DFT results

[HISS] LaPdPt₂Si₂ (space group No. 164): D(E) averaged from about 0.2 eV below to about 0.2 eV above E_F = 0.339 states/eV per atom
[HSE06 hybrid DFT] InSc₂Te₂Y (space group No. 99), +1.6% biaxial strain parallel to (001): D(E) averaged from about 0.2 eV below to about 0.2 eV above E_F = 0.542 states/eV per atom
[TM] As₂LaSb₂Sr (space group No. 38) (remark: doubtful): D(E) averaged from about 0.2 eV below to about 0.2 eV above E_F = 0.336 states/eV per atom
[HSE06 hybrid DFT] CrMnNb₂ (space group No. 225) (remark: doubtful: a missing or small moment may come from starting with too little spin, or none): D(E) averaged from about 0.2 eV below to about 0.2 eV above E_F = 0.697 states/eV per atom